| Compound | Case | Functional | Result |
|---|---|---|---|
| gaseous AsOI⁻ | doublet, anion of: iodooxoarsenic | ωB97X-D3(BJ) | arsenic–oxygen distance 1.650 Å; arsenic–iodine distance 2.740 Å; I–As–O interatomic angle 106 degrees |
| gaseous AsOF2 | name: difluorooxoarsenic | ωB97X-D3(BJ) | arsenic–oxygen distance 1.653 Å; centre-to-ligand As–F distance 1.718 Å; F–As–F interatomic angle 96 degrees; F–As–O interatomic angle 109 degrees |